Calculated properties

the reaction SiH2N(CH3)2* → N(CH3)2* + SiH2* on Si/Ti-terminated Ti5Si3(0001) | rev-vdW-DF2 (remark: not checked against measurements; the program warned about an electronic state) | ΔrE for separately adsorbed species: 0.06 eV
SMoSe/SeMoS bilayer of Janus MoSSe in the AbA BcB configuration, layers pressed together at 1 GPa, registry given from bottom to top, anions as capital letters | HSE06 on r2SCAN+rVV10 geometries (remark: not checked against measurements) | calculated band gap: 1.79 eV
HfO2 [#29], vacancy-Si pair (Va_O–Si_Hf), charge -1, spin 1/2, on the O site with 3 Hf at a mean 2.10 Å, about C1 symmetry, nucleus: Si with 2 O at 1.74 to 1.75 Å, part of the defect and with the most spin | PBEsol on HSE06 geometries (remark: the electron may be partly the host's own; the isotropic part lacks core polarization) | Fermi-contact hyperfine coupling a for silicon-29: -622 MHz | axial spin-dipolar term b of the ²⁹Si A-tensor (A∥ = a_iso + 2b): -52.3 MHz
ordered Hf0.5Zr0.5O2 [#7], Fe incorporated on the Hf sublattice, total magnetization (μB): 5 for q = -1, 4 for q = -2 | HISS (remark: the host also self-traps holes; such values missed their lab check) | 0 K emission peak width (FWHM) for capture of a VBM hole by the -2 charge state: 0.57 eV
monoclinic ZrO2 [P21/c], Hf on Zr's site next to interstitial O, charge -2, atom: Zr with 8 O at 2.07 to 2.40 Å, 2.1 Å from the defect | PBEsol ΔSCF on r2SCAN geometries (remark: such values missed their lab check, which had only other elements) | Zr 3d core-level shift (CLS) referenced to the ideal bulk crystal: -0.57 eV
amorphous mixed oxide of indium, gallium and zinc in the atomic proportions 1:4:1, Ga atom (bonded to 4 O at 1.81 to 1.99 Å), melt-quench model no. 4, without defects | r2SCAN with semicore states (remark: such values missed their lab check; a learned potential made the glass) | gallium-71 quadrupolar coupling C_Q: 32.8 MHz
hydroxylated α-cristobalite SiO2(101) (single silanols, 4.9 OH/nm²), reaction O-In(NMe2)2* + NH3 → O-In(NH2)(NMe2)* + HNMe2 (co-reactant's ligand exchange; following O-H* + In(NMe2)3 → O-In(NMe2)2* + HNMe2; the grafted In is bonded to one O and one OH of the surface), periodic cell with a 1.63 nm² cross section | HSE06-D3(BJ)//r2SCAN+rVV10 (remark: not checked against measurements; the starting surface has a lower form) | energy change on reactant adsorption (adsorbed minus separated): -0.82 eV | net energy change from isolated reactants to isolated products: 0.60 eV | reaction energy at the best site found, after byproduct desorption and relative to the separated reactants: -0.04 eV | pre-desorption reaction energy E_rxn (vs. separated reactants): -0.62 eV | desorption energy of the gaseous byproduct: 1.22 eV
amorphous In-Ga-Zn oxide (In:Ga:Zn = 3:1:1), O atom (bonded to 2 In, 1 Ga and 1 Zn; 3.47 Å from the defect) at an O vacancy (charge +2; the missing O was bonded to 3 In and 1 Zn; nearest metals In at 2.2 Å, In at 2.4 Å, Zn at 2.7 Å, In at 2.7 Å and Zn at 2.9 Å) | r2SCAN meta-GGA (remark: such values missed their lab check; a learned potential made the glass; the sign means little, as η is near 1) | ¹⁷O quadrupolar coupling constant C_Q: -2.01 MHz | EFG asymmetry parameter η: 1